{"compound": "(110)-oriented cubic gallium phosphide surface", "system": "9.6 Å thick film", "observed": "bulk GaP (zinc-blende, F-43m): band gap = 2.3 eV (indirect)", "method": "PBE+D4", "calculated VBM–CBM gap [eV]": 0.94}
{"compound": "(100)-oriented FeTeSe surface", "space_group": "#31", "system": "9.4 Å thick film", "method": "DFT (PBEsol)", "remark": "doubtful", "E_vac − E_F [eV]": 4.92}
{"compound": "titanium disulfide", "space_group": "#164", "system": "neutral Ti self-interstitial (Ti_i), periodic cell with 27 atoms", "method": "GFN1-xTB (tight binding)", "remark": "doubtful: it relaxed to a cell whose proportions differ from the given one's by over 8%", "DOS within ~0.4 eV of E_F [states/eV per atom]": 0.932}
{"compound": "Pt3PdGeSi3", "space_group": "Pm", "system": "neutral Ge vacancy, 32-atom cell", "method": "DFT (r2SCAN)", "average outward displacement of the defect's nearest neighbors [Å]": -0.038, "maximum change in position of a host atom [Å]": 0.139}
{"compound": "(100)-oriented InAl4Sb5 surface", "space_group": "#44", "system": "6.7 Å thick film", "method": "vdW-DF-cx", "remark": "doubtful: it includes the strain energy of another functional's geometry", "surface energy σ [J/m^2]": 0.71}
{"compound": "Sr2ZrSnO6", "space_group": "I4/m", "system": "(100) surface, 11.6 Å film", "method": "DFT (PBE)", "surface energy σ [J/m^2]": 1.05}
{"compound": "CuScSe2", "space_group": "#122", "method": "DFT (r2SCAN)", "ΔH_f [eV atom⁻¹]": -1.15}
{"compound": "Cd3HgCl5Br3", "space_group": "#8", "system": "atomically thin sheet, 2-layer slab", "method": "HSE06@PBE", "remark": "doubtful", "electron affinity χ [eV]": 4.49}